stibnite-type Bi2S3 by r2SCAN+D4 → static permittivity 66 [measured: static permittivity = 100 (single crystal)]